DFT results

[hybrid DFT (HSE06)] Ag3PSe4 (space group I-42m): average volume per atom = 25.5 Å^3/atom
[r²SCAN+U] MnRh2O4 (space group Fd-3m): ΔHf = -1.33 eV atom⁻¹
[DFT (r2SCAN)] Bi10SiF6 (space group P-1, #2): ΔHf = -1.30 eV atom⁻¹
[r²SCAN+rVV10] SnBNSe (space group P2_1, #4): incompressibility = 50 GPa
[the Boltzmann equation for a metal (r²SCAN, scaled by Ziman's formula, with PBEsol's spin-orbit correction)] Lu2HfN3 (space group P-3m1, #164), spin-orbit: if heavy: r2SCAN Ziman electron-phonon resistivity at 77 K, SOC-corrected where applicable = 1.48 μΩ-cm
[hybrid DFT (HSE06)] chalcopyrite CdSiAs2 (space group I-42d): magnetization M = 0.00 μB/atom
[DFT (r2SCAN)] Y5As4Se (space group I4/m, #87), spin-orbit: if heavy: 300 K resistivity of 8-nm-wide square nanowires from r2SCAN, corrected for spin-orbit interaction where applicable = 39.8 μΩ-cm
[Boltzmann equation in PET-MAD, on a structure that the potential relaxed and DFT didn't] Li3Hf4Ni4In3Pb (space group R3m, #160), temperature: 300: average κL at 300 K (MLIP, BTE) = 2.81 W/m·K, lattice thermal conductivity along the most conductive direction at 300 K from the Boltzmann transport equation with a machine-learned potential = 2.86 W/m·K, lattice thermal conductivity along the least conductive direction at 300 K (BTE, machine-learned potential) = 2.70 W/m·K, ratio of κL along the most conductive direction to that along the least conductive at 300 K (Boltzmann transport, ML interatomic potential) = 1.06, average lattice thermal conductivity without isotope scattering at 300 K from the Boltzmann transport equation with a machine-learned interatomic potential = 2.82 W/m·K, average phonon broadening relative to mode frequency at 300 K from the BTE with a machine-learning force field = 1.43 %
[r²SCAN with independent particles and HSE06's gap, where absorption reaches 1 per μm] NaLaSn2(P2S6)2 (space group P1, #1), gap: HSE06, wavelength: 1550, thickness: 500 (remark: by direct transitions alone, 0.25 eV above the indirect gap): absorption onset (α = 1 μm⁻¹) = 3.16 eV
[DFT (r2SCAN)] Mg2MnTi3O8 (space group P2_13, #198): ρ_calc = 4.06 g/cm3, formation energy with respect to competing phases = 35 meV atom⁻¹, cohesive energy = 6.10 eV atom⁻¹
[r²SCAN+rVV10] Pb3SbF9 (space group P4/nmm, #129): static dielectric constant ε0 = 31.7
[DFT (r2SCAN)] LuBiTe3 (space group Fddd, #70): ρ_calc = 6.97 g/cm3, formation energy with respect to competing phases = 29 meV atom⁻¹, cohesive energy = 3.57 eV atom⁻¹
[r²SCAN+rVV10] Li2MgGe2Te4 (space group R-3m, #166): ρ_calc = 5.09 g/cm3, cohesive energy = 3.13 eV atom⁻¹
[r²SCAN+rVV10] Bi4As2Se3 (space group P-3m1, #164): shear modulus μ = 28 GPa, Young's modulus E = 69 GPa
[r²SCAN+U] Ba2CuNbO6 (space group Fm-3m, #225): average volume per atom = 13.1 Å^3/atom
[BSE on r²SCAN] IrV3O9 (space group C2/c, #15): O K-edge linear dichroism = 1.75 Mb, BSE depth of the lowest-energy O K-edge XAS peak below the CBM = -0.4 eV